| Formula | Symmetry | Method | Result |
|---|---|---|---|
| C$_{10}$H$_{10}$N$_{6}$O | C2/c, monoclinic | r²SCAN+rVV10 | density of states effective mass for electrons 6.6 m_0; effective density of states at the conduction band edge at 300 K 4.2e+20 cm^-3; energy offset of the second conduction band from the first 0.24 eV; effective mass of holes 3.7 m_0; m*$_{DOS}$,h 3.3 m_0; effective density of states in the valence band at 300 K 1.5e+20 cm^-3 |
| CsZnGaAs$_{2}$ | C2/m, monoclinic | r²SCAN+rVV10 | density of states effective mass for electrons 0.66 m_0; effective density of states at the conduction band edge at 300 K 1.3e+19 cm^-3; energy offset of the second conduction band from the first 0.27 eV; effective mass of holes 0.59 m_0; m*$_{DOS}$,h 1.8 m_0; effective density of states in the valence band at 300 K 5.9e+19 cm^-3 |
| K$_{2}$RuONBr$_{5}$ | Pnma, orthorhombic | r²SCAN+rVV10 | density of states effective mass for electrons 2.7 m_0; effective density of states at the conduction band edge at 300 K 1.1e+20 cm^-3; energy offset of the second conduction band from the first 0.00 eV; effective mass of holes 7.4 m_0; m*$_{DOS}$,h 9.5 m_0; effective density of states in the valence band at 300 K 7.4e+20 cm^-3 |
| Mg30CoFeO32 | P4/mmm | r²SCAN+U | density of states effective mass for electrons 14 m_0; effective density of states at the conduction band edge at 300 K 1.3e+21 cm^-3; separation between the lowest conduction band and the next one of the same spin 1.19 eV; exchange splitting between the conduction band minima of the two spin channels 0.94 eV; m*$_{DOS}$,h 13 m_0; effective density of states in the valence band at 300 K 1.2e+21 cm^-3 |
| PrCo(CN)$_{6}$ | P6$_{3}$/mmc, hexagonal | DFT-r2SCAN | density of states effective mass for electrons 1.6 m_0; effective density of states at the conduction band edge at 300 K 4.9e+19 cm^-3; energy offset of the second conduction band from the first 0.07 eV; effective mass of holes 5.5 m_0; m*$_{DOS}$,h 10 m_0; effective density of states in the valence band at 300 K 8.4e+20 cm^-3 |
| CoAl$_{2}$F$_{9}$ | C2/m, monoclinic | r²SCAN+U | density of states effective mass for electrons 29 m_0; effective density of states at the conduction band edge at 300 K 3.9e+21 cm^-3; separation between the lowest conduction band and the next one of the same spin 0.11 eV; effective mass of holes 15 m_0; m*$_{DOS}$,h 14 m_0; effective density of states in the valence band at 300 K 1.4e+21 cm^-3 |
| TlSrAlF$_{6}$ | Imma, orthorhombic | DFT-r2SCAN | density of states effective mass for electrons 1.7 m_0; effective density of states at the conduction band edge at 300 K 5.5e+19 cm^-3; energy offset of the second conduction band from the first 0.64 eV; effective mass of holes 4.1 m_0; m*$_{DOS}$,h 6.6 m_0; effective density of states in the valence band at 300 K 4.2e+20 cm^-3 |
| rhombohedral bismuth iodide | - | r²SCAN+rVV10 | density of states effective mass for electrons 1.7 m_0; effective density of states at the conduction band edge at 300 K 5.7e+19 cm^-3; energy offset of the second conduction band from the first 0.08 eV; effective mass of holes 1.9 m_0; m*$_{DOS}$,h 6.4 m_0; effective density of states in the valence band at 300 K 4.1e+20 cm^-3 |
| NaCeAgSe$_{3}$ | P2$_{1}$/m, monoclinic | r²SCAN+rVV10 | density of states effective mass for electrons 31 m_0; effective density of states at the conduction band edge at 300 K 4.3e+21 cm^-3; energy offset of the second conduction band from the first 0.00 eV; effective mass of holes 0.98 m_0; m*$_{DOS}$,h 2.1 m_0; effective density of states in the valence band at 300 K 7.8e+19 cm^-3 |
| C$_{34}$H$_{20}$ | C2, monoclinic | r²SCAN+rVV10 | density of states effective mass for electrons 8.8 m_0; effective density of states at the conduction band edge at 300 K 6.6e+20 cm^-3; energy offset of the second conduction band from the first 0.46 eV; effective mass of holes 3.6 m_0; m*$_{DOS}$,h 5.9 m_0; effective density of states in the valence band at 300 K 3.6e+20 cm^-3 |
| Cs$_{3}$Ag$_{2}$PdF$_{9}$ | P-3m1, trigonal | DFT-r2SCAN | density of states effective mass for electrons 2.2 m_0; effective density of states at the conduction band edge at 300 K 8.1e+19 cm^-3; energy offset of the second conduction band from the first 0.41 eV; effective mass of holes 0.69 m_0; m*$_{DOS}$,h 5.2 m_0; effective density of states in the valence band at 300 K 3e+20 cm^-3 |
| K2NaErBr6 | P21/c | r²SCAN+rVV10 | density of states effective mass for electrons 11 m_0; effective density of states at the conduction band edge at 300 K 8.5e+20 cm^-3; energy offset of the second conduction band from the first 0.00 eV; effective mass of holes 8.0 m_0; m*$_{DOS}$,h 8.1 m_0; effective density of states in the valence band at 300 K 5.8e+20 cm^-3 |
| LiThBiS | P4/nmm, tetragonal | DFT-r2SCAN | density of states effective mass for electrons 0.92 m_0; effective density of states at the conduction band edge at 300 K 2.2e+19 cm^-3; energy offset of the second conduction band from the first 0.40 eV; effective mass of holes 0.27 m_0; m*$_{DOS}$,h 0.52 m_0; effective density of states in the valence band at 300 K 9.4e+18 cm^-3 |
| lutetium oxyiodide | P4/nmm, tetragonal | r²SCAN+rVV10 | density of states effective mass for electrons 4.4 m_0; effective density of states at the conduction band edge at 300 K 2.3e+20 cm^-3; energy offset of the second conduction band from the first 0.00 eV; effective mass of holes 0.65 m_0; m*$_{DOS}$,h 3.6 m_0; effective density of states in the valence band at 300 K 1.7e+20 cm^-3 |
| SrBeUN$_{3}$ | P2$_{1}$/m, monoclinic | DFT-r2SCAN | density of states effective mass for electrons 4.4 m_0; effective density of states at the conduction band edge at 300 K 2.4e+20 cm^-3; separation between the lowest conduction band and the next one of the same spin 0.01 eV; effective mass of holes 47 m_0; m*$_{DOS}$,h 19 m_0; effective density of states in the valence band at 300 K 2.1e+21 cm^-3 |
| Pb$_{4}$Eu$_{3}$BiO$_{14}$ | R-3m, rhombohedral | DFT-r2SCAN | density of states effective mass for electrons 3.2 m_0; effective density of states at the conduction band edge at 300 K 1.4e+20 cm^-3; separation between the lowest conduction band and the next one of the same spin 0.06 eV; exchange splitting between the conduction band minima of the two spin channels 1.28 eV; effective mass of holes 1.9 m_0; m*$_{DOS}$,h 1.4 m_0 |